Simulation summary

r²SCAN predicts that hydrogen interstitial in low-density a-InGaZnO4 with a density of 4.75 g cm⁻³ (q = -1, d(H–Zn) = 1.57 Å, d_min(H···O) = 3.00 Å) (remark: a learned potential made the glass; this method's wavenumbers just missed their lab check) has a highest hydrogen mode frequency, harmonic of 1657 1/cm and a Bader charge of H of -0.43 e.